formula	space group	system	functional	remark	result
pristine (001) facet of monoclinic-phase WO3	-	ordered monolayer of the phosphonic acid C8H19O3P (R-PO(OH)2 → RPO3H* + H*, R = octyl, H* on a surface anion), 3.69 molecules per nm², 2 per cell	r2SCAN+rVV10 on rev-vdW-DF2 geometries	not checked against measurements; protons moved, so the layer isn't quite the equation's product	energy of reaction per attached molecule starting from the unfunctionalised substrate and the gas (negative if downhill) -2.62 eV
Σ7 (21-30)[0001] symmetric tilt grain boundary in hcp Ti	-	-	DFT (r2SCAN)	not checked against measurements; r2SCAN puts another bulk phase lower; a lower structure may exist; the work of separation may be too high; may not be converged; may depend on the cell's size; the boundary is a wide layer	separation work 3.62 J/m2
bare C54-TiSi2(001)	-	C atom (bonded to 2 C and N; one of 2 alike) of intact adsorbed benzotriazole, coverage 0.64 per nm²	r2SCAN ΔSCF on r2SCAN+rVV10 geometries	not checked against measurements; the thin slab distorts; the surface is metastable, as it has a lower form	core-level C 1s binding-energy shift (relative to C bonded to N and 2 C in gaseous benzotriazole, 1.38, 1.40 and 1.41 Å from its heavy neighbours, after adding the adsorbate-free surface's work function) -1.68 eV; initial-state part of the C 1s shift (relative to C bonded to N and 2 C in gaseous benzotriazole, 1.38, 1.40 and 1.41 Å from its heavy neighbours, after adding the adsorbate-free surface's work function) 0.67 eV; final-state (screening) part of the C 1s shift (relative to C bonded to N and 2 C in gaseous benzotriazole, 1.38, 1.40 and 1.41 Å from its heavy neighbours, after adding the adsorbate-free surface's work function) -2.35 eV
freestanding (100)-oriented film of rocksalt GaN (Fm-3m, 4 cation layers thick)	-	bare	LDA on r2SCAN+rVV10 geometries	not checked against measurements	surface energy σ (mean of both faces) 1.25 J/m2; formation energy E_f with respect to bulk wurtzite (P63mc) 1220.5 meV per cation; energy of the crystal that it was cut from relative to the bulk wurtzite (P63mc) phase 872.5 meV per cation; magnitude of the vacuum potential step across the slab 0.00 eV
amorphous InGaZnO4 (a-InGaZnO4)	-	O atom (neighbours Ga at 1.90 Å (which has 4 O), Ga at 2.06 Å (5 O), In at 2.32 Å (5 O), In at 2.32 Å (5 O); 2.76 Å from the defect) at an O vacancy holding one H (charge +1; as H on metal; the missing O was bonded to 3 In and 1 Zn; nearest metals Zn at 1.8 Å, In at 2.1 Å, In at 2.4 Å, In at 2.5 Å and Ga at 3.6 Å)	DFT (r2SCAN)	not checked against measurements; a learned potential made the glass; without the cell's charged background, about 0.2 eV higher per unit of positive charge; with the core hole its sign may differ	O 1s binding energy shift in the initial-state approximation, relative to the O mean in the pristine film 0.57 eV; initial-state ΔBE(O 1s) vs. the same atom without the defect 0.43 eV
bare Mo(110) surface	-	adsorbed product of the step SiH2Cl* → SiH2* + Cl* (earlier: SiH2Cl2 dissociates at its bond to Cl), coverage 0.89 per nm²	r2SCAN on r2SCAN+rVV10 geometries	the product may have lower forms	post-adsorption work function φ 4.50 eV
gaseous Ru(OH)2F4	-	-	r2SCAN-D4//ωB97X-D3(BJ)	the singlet is spin-contaminated, so the true gap may be twice this; spin-contaminated	singlet–triplet energy difference (singlet minus triplet) 12.9 kJ mol⁻¹
t-phase HfO2 (space group P42/nmc) with 37.5 cation% Ce	-	stress-free, one quasi-random Hf20Ce12O64 cell	HSE06 on r2SCAN+rVV10 geometries	not checked against measurements; the polar phase is strongly distorted; the tetragonal cell is distorted, and is tetragonal only on average	offset of the highest occupied level from that of the polar Pca2_1 phase, aligned at the anions -0.06 eV; anion-aligned conduction band edge, with the polar Pca21 phase's conduction band edge as zero -0.04 eV
W_5 adsorbed on pristine β-Si3N4(0001)	-	-	r2SCAN+rVV10	the surface is metastable, as it has a lower form; this method missed its lab check; reactions weren't searched for, so a lower one may exist	energy of the configuration with broken surface bonds relative to the lowest-energy intact one 0.00 eV
thermal ALD of Ir on Ir(111) using CpIr(C2H4)2 and N2H4	-	doses: 10 Pa for 2 s then 100 Pa for 10 s, with 5 s purges	a mean-field microkinetic model on optB88-vdW//rev-vdW-DF2 (worse than guessing on published processes)	this model missed its lab check; the model has no sink for the precursor's carbon, so any that stays limits growth; self-limited growth	net Ir gain per ALD cycle at a substrate temperature of 400 °C 2.2 atoms/nm²
silicon	Fd-3m, cubic	(111) cleavage through a layer of substitutional N on Si sites, 1.95 N per nm² or 1 per 4 primitive cells of the plane, neutral cell, cut between atomic planes 2.36 Å apart	r2SCAN+rVV10 on r2SCAN geometries	not checked against measurements	change in the work of rigid separation from the pure host value, per nitrogen atom -0.26 eV; rigid-block cohesive strength estimated at the separation of maximum traction in r2SCAN 24.5 GPa; estimated change in peak cohesive stress (σ_max − σ_max,pure)/σ_max,pure at the r2SCAN peak-traction opening 7.6 %
an N dangling bond (backed by two Si) near the interface of Si3N4 on the polar faces of Al0.25Ga0.75N	-	2.7 Å into the amorphous Si3N4 from interface 1, the metal face, (0001), of Al0.25Ga0.75N against Si3N4, total charge 0, reaction: N• + H2 → N-H + H	r2SCAN + harmonic transition-state theory	one path at one site in one model; the released atom ends up bonded, not free; only H's modes are counted; no tunnelling; not checked against measurements	kH/kD for the forward reaction at 125 °C 1.6; kH/kD for the forward reaction at 400 °C 1.6; reverse-rate isotope ratio, H over D, at T = 125 °C 2.5; reverse-rate isotope ratio, H over D, at T = 400 °C 1.9
ditantalum silicide	I4/mcm, tetragonal	Si self-interstitial	PBEsol + dilute-defect thermodynamics	not checked against measurements; a host atom left its site as it relaxed	effective defect formation energy in the stoichiometric compound at low temperature 5.22 eV
the gas-phase ion-pair formation e⁻ + CHF2CF2CHF2 → CHF2CF2⁻ + CHF2⁺ + e⁻	-	parent molecule: 1,1,2,2,3,3-hexafluoropropane	r2SCAN-D4//ωB97X-D3(BJ)	not checked against measurements	thermochemical threshold Eth(0 K) 11.03 eV
gas-phase dissociative electron attachment e⁻ + Ga(MeCp)Me2 → GaMe2 + MeCp⁻	-	-	ωB97M-V//ωB97X-D3(BJ)	not checked against measurements	thermochemical threshold Eth(0 K) 1.26 eV
amorphous InGaZnO_x (In/Ga/Zn molar ratio 5/1/3)	-	O atom (bonded to 3 In and 1 Zn at 2.10 to 2.33 Å), defect-free, quenched sample 4	LAK on r2SCAN geometries	such values missed their lab check; a learned potential made the glass	¹⁷O quadrupolar coupling constant C_Q -1.84 MHz
CH3C(O)NCH2 adsorbed on Rh(111)	-	-	RPBE//rev-vdW-DF2	the same calculation in rev-vdW-DF2 missed its lab check on binding energies	harmonic Gibbs free energy of adsorption at 10 Pa and 200 °C 0.40 eV; harmonic Gibbs free energy of adsorption at 10 Pa and 300 °C 0.71 eV; harmonic Gibbs free energy of adsorption at 10 Pa and 400 °C 1.01 eV
Sc3Rh5B2	P4/mbm	r2SCAN structure	r2SCAN with spin–orbit coupling + Boltzmann transport with a constant mean free path	the same calculation in r2SCAN missed its lab check; so anisotropic that a polycrystal's value can lie far from the mean	Hall carrier concentration nH at 295 K (from the magnitude of the mean RH) 0.626 ×10²² cm⁻³; Hall mobility μH at 295 K per nanometer of mean free path 5.51 cm²/Vs
gaseous BCl2(NHMe)	-	name: dichloro(methylamino)borane	r2SCAN-D4//ωB97X-D3(BJ)	not checked against measurements	adiabatic ionisation potential (AIP) 9.41 eV
Ge(100)-(2×1), OH + H on every dimer, non-alternating (all OH on the same side of the dimer row)	-	reaction O-H* + Hf(NEtMe)4 → O-Hf(NEtMe)3* + HNEtMe (first ligand exchange), 1.28 nm² cell	r2SCAN+rVV10	this method missed its lab check on barriers; no saddle was found; the barrier from the intact adsorbed state is unknown	activation energy relative to the initial point of the path 0.00 eV; maximum uphill energy along the full pathway through desorption, from any state to any later one 0.70 eV
gas-phase electron–SbO2F collision process yielding the SbOF⁺ fragment ion, a neutral O atom and 2 free electrons	-	-	CCSD(T)//ωB97X-D3(BJ)	not checked against measurements	thermochemical threshold Eth(0 K) 12.67 eV
amorphous InGaZnO_x (In/Ga/Zn molar ratio 1/3/6)	-	O atom (of a hydroxyl; neighbours Zn at 1.94 Å (which has 3 O), Zn at 2.01 Å (4 O), Zn at 2.15 Å (4 O); H at 0.994 Å; 0.99 Å from the defect) at interstitial H (charge +1; as a hydroxyl; nearest metals Zn at 2.4 Å, Zn at 2.5 Å, Zn at 2.5 Å, Zn at 2.6 Å and Ga at 2.8 Å), 1 eV broadening, energy scale calibrated to ZnO's measured peak	LAK with a full core hole on r2SCAN geometries	not checked against measurements; a learned potential made the glass	cross section at the 1st of 2 maxima in the O K-edge NEXAFS spectrum 1.00 Mb; O K-edge absorption cross section at the 2nd of 2 peaks 1.74 Mb
reaction Al(iPr-amd)I* → Al(iPr-amd)* + I* on Al/Co-terminated CoAl(110)	-	iPr-amd: N,N'-diisopropylacetamidinate	r2SCAN+rVV10//rev-vdW-DF2	this method puts whole depositions too far uphill; a bond is so stretched that an adsorbate may be little more than its pieces; the slab's lower magnetic state isn't used	energy of reaction with all species adsorbed separately -0.05 eV
aqueous [RuF2(OH)2(H2O)2]⁻ ion	-	octahedral, doublet	B3LYP-D4/C-PCM with no outer waters	-	highest harmonic vibrational frequency 3789 cm⁻¹